formula, symmetry, system, theory, surface energy γ [J m⁻²]
Sr3Se2S, Immm, "(010) surface, ending in Sr3Se2S over Sr3Se2S", r²SCAN+rVV10, 0.53
Ru2B3, P63/mmc, "(10-11) surface, ending in B over B and RuB", r²SCAN, 3.00
CaAu2Ge2, I4/mmm, "(001) surface, ending in half a plane of Au over Ge", r²SCAN, 0.78
Y2Mo3O12, Pba2, "(100) surface, outermost layer O (out of 4 O), subsurface O, a half-occupied layer of Y2Mo2O2, 3 O (out of 4 O) and O", r²SCAN, 0.63
MnRhSb, F-43m, "(100) surface, ending in half a plane of Rh over MnSb", r²SCAN, 1.39
pseudocubic Si3P4, P-43m, "(110) surface, outermost layer a half-occupied layer of SiP2, subsurface P", r²SCAN, 0.99
Ti3As, P42/n, "(001) surface, outermost layer As (out of TiAs), subsurface Ti (out of TiAs) and Ti", r²SCAN, 1.86
SrGe2B2O8, Pnma, "(101) surface, outermost layer 2 O, subsurface Sr", r²SCAN, 0.87
MgB4O7, Cmcm, "(210) surface, outermost layer O (out of B3O6), subsurface BO, B2O3 (out of B3O6), Mg, BO3 (out of B3O6), BO, B3O5 (out of B3O6) and Mg", r²SCAN, 0.84
TcSbO2F8, P21/c, "(010) surface, outermost layer a half-occupied layer of O2F2, subsurface Tc, 2 F, F, 2 F, SbOF2, SbOF2, 2 F, F, 2 F, Tc, O2F2 and Tc", r²SCAN+rVV10, 0.26
LiGaBr4, P21/c, "(001) surface, outermost layer Br, subsurface Br and Li", r²SCAN+rVV10, 0.13
Ba2TiS4, Pnma, "(100) surface, ending in S (out of BaS) over Ba (out of BaS), Ba, 2 S, S, Ti, Ti, S, 2 S, Ba, BaS, BaS and Ba", r²SCAN+rVV10, 0.67
In4Se5S, C2/m, "(001) surface, outermost layer a half-occupied layer of Se, subsurface Se and In", r²SCAN+rVV10, 0.38
CrP4, C2/c, "(110) surface, ending in half a plane of P over P", r²SCAN, 0.97
V2O5, Pnma, "(011) surface, outermost layer O, subsurface V", r²SCAN+rVV10, 0.37
ScTi9N9, P-1, "(010) surface, ending in half a plane of Ti over TiN", r²SCAN, 2.86